Simulation summary

According to HSE06, Ge substituting for Al in V3Al (space group Pm-3n) (25% Ge) has a density of states within about 0.4 eV of the Fermi energy of 0.738 states/eV per atom, a spin polarization around the Fermi energy of -40.68 %, a net spin magnetic moment per cell of 6.652 μB and a largest single-site spin moment (m_max) of 0.429 μB.
According to WC, a neutral Pt vacancy (next to 4 Mg, 4 Pt and 4 Zr) in Mg2ZrPt3 (space group P4/mmm) (24-atom cell) has a density of states within about 0.4 eV of the Fermi energy of 0.537 states/eV per atom.
At the r2SCAN level, a neutral O vacancy in YCu3O4 (space group Pm-3n) (32-atom cell) (remark: doubtful: the average over energy may be far from the value at the Fermi level itself, and can even change the other way) shows a density of states within about 0.4 eV of the Fermi energy of 0.373 states/eV per atom.
At the HSE06 level, a Se atom occupying a S lattice site in Ba2S (space group P4/nmm) (1 of 8 replaced) shows a density of states within about 0.4 eV of the Fermi energy of 0.633 states/eV per atom.
At the r2SCAN level, an Au atom occupying a Pd lattice site (site 2 of 3) in CuPd4Sr2Ge3 (space group C222) (1 of 12 replaced) shows a density of states within about 0.4 eV of the Fermi energy of 0.485 states/eV per atom.
At the PBEsol level, an Al atom occupying a Ga lattice site in Ga2ZnMgBa (space group I-4m2) (10% Al doping) shows a density of states within about 0.4 eV of the Fermi energy of 0.493 states/eV per atom.
At the r2SCAN+rVV10 level, a neutral Zn vacancy defect in Zn2RuY (space group I4/mmm) (32-atom host supercell) shows a density of states within about 0.4 eV of the Fermi energy of 0.366 states/eV per atom.
According to HSE06, Ge substituting for In (site 1 of 3) in Pt3In2 (space group P63/mmc) (1 in 16) has a density of states within about 0.4 eV of the Fermi energy of 0.170 states/eV per atom.